Simulation summary

When a surface Ru atom (bonded to 6 Al and 4 Ru, and to 2 C of the adsorbate; 0.2 Å above the adsorbate-free surface's top heavy atom; one of 2 alike) beside intact adsorbed RuCp2 on bare RuAl(110) (coverage 1.00 per nm²) is calculated with RPBE ΔSCF on r²SCAN+rVV10 geometries (remark: its lab check passed, but had no case like this; partly dissociated, with a bond stretched by over 18%; its calibration, in a metal, may not carry over; at best metastable, as a reacted form is lower), the E$_{B}$(Ru 3d5/2) (E$_{F}$ = 0, calibrated to one experimental line) is 278.98 eV.
When an H atom (neighbours Zn at 1.71 Å (which has 3 O), Zn at 1.80 Å (2 O), Zn at 1.86 Å (3 O); nearest O at 2.71 and 2.73 Å) at an O vacancy holding two H (charge 0; as two H on metals; the missing O was bonded to 4 Zn; nearest metals Zn at 1.7 Å, Zn at 2.0 Å, Zn at 2.1 Å, Zn at 2.6 Å and In at 3.1 Å) in amorphous InZnO_x (In/Zn = 1/5) is calculated with LAK on r²SCAN geometries (remark: such values missed their lab check, which had only other elements; a learned potential made the glass), the C_Q(²H) is -0.042 MHz and the electric-field-gradient (EFG) asymmetry η is 0.70.
We ran r²SCAN on a Ga atom (bonded to 4 O; 3.41 Å from the defect) at an O vacancy holding two H (charge 0; as two H on metals; the missing O was bonded to 2 In, 1 Ga and 1 Zn; nearest metals Zn at 2.1 Å, In at 2.2 Å, Ga at 2.3 Å, In at 2.4 Å and In at 3.3 Å) in amorphous oxide with a metal composition of In:Ga:Zn = 1:2:1 (remark: not checked against measurements; a learned potential made the glass; with the core hole its sign may differ) and found that its Ga 1s BE shift (initial state only) vs. mean Ga BE of the defect-free film is -0.47 eV and its initial-state chemical shift of the Ga 1s XPS binding energy from the same atom's defect-free value is -0.27 eV.
We ran HSE06-D3(BJ)//r²SCAN+rVV10 with a ωB97M-V cluster correction on the etch step (*Ge)2(*GeH)Ge(OH) + HBr(g) → (*Ge)2(*GeH)GeBr + H2O(g) (HBr replacing OH) on Ge(100)-(2×1), with one OH and one H on each dimer, and every OH on the same side of the row (at the Ge that starts bonded to O at 1.80, Ge at 2.44, Ge at 2.45 and Ge at 2.52 Å, whose 1.80 Å bond breaks, 1.28 nm² cell) (remark: not checked against measurements) and found that its net energy change from isolated reactants to isolated products is -0.84 eV, its reaction energy before product desorption (relative to isolated reactants) is -1.41 eV and its desorption energy of the gas-phase product is 0.57 eV.
When Y at the Zr position (Y$_\text{Zr}$) in baddeleyite (zirconia) (charge +1, spin 1, about C1 symmetry, nucleus: Y with 7 O at 2.17 to 2.37 Å, part of the defect, 2.37 Å from the atom with the most spin) is calculated with PBEsol on HSE06 geometries (remark: a lower, rearranged state exists), the spin density integrated over the atom's Voronoi cell is -0.005 electrons.
We ran BEEF-vdW on rescaled rev-vdW-DF2 geometries on P in place of one Ru atom 0.3 Å below the Ru(10-11) surface (remark: the same calculation in rev-vdW-DF2 missed its lab check on pure metals) and found that its formation energy of substitutional P at the Ru site relative to PH$_{3}$(g) − 3/2 H$_{2}$(g) and Ru(s) is -1.50 eV and its segregation energy E$_{seg}$ with respect to the same type of site at a depth of 4.4 Å (negative if this site is favoured) is -1.81 eV.
When a Ga atom (with a share of the trapped electrons; neighbours O at 1.82 and 1.89 Å; nearest metal Ga at 2.43 Å; 1.2 Å from the defect) at an O vacancy (charge 0; the missing O was bonded to 2 Ga and 1 Zn; nearest metals Ga at 1.2 Å, Ga at 1.7 Å, Zn at 2.7 Å, Ga at 3.1 Å and Zn at 3.3 Å) in amorphous Ga-Zn oxide (Ga:Zn = 1:1) is calculated with LAK on r²SCAN geometries (remark: such values missed their lab check; a learned potential made the glass), the NQCC C_Q for Ga-71 is 55.2 MHz and the electric-field-gradient (EFG) asymmetry η is 0.72.
When the reaction CdBr* + F* → Cd vacancy + CdFBr(g) at a top Cd atom (originally bonded to 7 F) on CdF$_{2}$(111) surface (1.50 nm² cell) is calculated with r²SCAN+rVV10 (remark: not checked against measurements), the E$_{des}$ of the etch product is 4.72 eV.
We ran GGA-PBEsol on the band of the Mo-O stretch of O bonded to Mo (the lower in wavenumber of 2 such; one mode per cell) at the reacting site after the step O-SiMe3* + MoO2Cl2 → O-MoO2Cl* + SiMe3Cl (earlier: SiMe3(NMe2) binds at O-H and loses NMe2 as HNMe2) on hydroxylated (101) face of α-cristobalite SiO$_{2}$ with 4.9 OH nm⁻² present as single silanols (1.6 nm² cell) (remark: not checked against measurements; the product may have lower forms) and found that its IR intensity per cell from the dynamic dipole normal to the surface is 30 km/mol.
When the reaction Ti(CH3)2Cp2(g) + 1/3 Si3H8(g) → TiSi(s) + 16/7 CpH(g) + 4/3 H2(g) + 4/7 CH4(g) is calculated with ωB97M(2) with measured sublimation enthalpies and rev-vdW-DF2's formation energy of the solid (remark: the same calculation in ωB97M-V missed its lab check), the reaction enthalpy at 298 K is 0.34 eV.
We ran r²SCAN+rVV10 on the oxygen monovacancy in the near-interface region of nitrogen-incorporated SiO$_{2}$ on the 4H-SiC polar faces (2.1 Å into the amorphous SiO2 from interface 1, the Si face, (0001), of 4H-SiC against nitrided SiO2, total charge 0, reaction: Si-Si + HF → Si-F + H-Si) (remark: one path at one site in one model; an end point may not be fully relaxed; not checked against measurements) and found that its forward activation energy is 0.81 eV, its back-reaction barrier, E$_{b}$,rev is 3.28 eV and its reaction energy ΔE$_{r}$ (E$_{FS}$ − E$_{IS}$) is -2.47 eV.
When the complex formed by Sc at the Mg position and Ti at the Mg position (Sc$_\text{Mg}$–Ti$_\text{Mg}$) in magnesium oxide (in its lowest form at each charge) is calculated with DD-r²SCAN (remark: the supercell may bias an open shell's anisotropy; not checked against measurements), the lowest principal value of the force dipole tensor at defect charge q = +1, Fermi level at the top of the valence band (positive when it dilates the crystal) is 7.9 eV, the middle eigenvalue of the elastic dipole tensor, charge state +1, E$_{F}$ at the valence band maximum (positive for lattice expansion) is 9.3 eV and the highest elastic dipole principal value for the defect with charge +1, Fermi level at the top of the valence band (expansion positive) is 10.5 eV.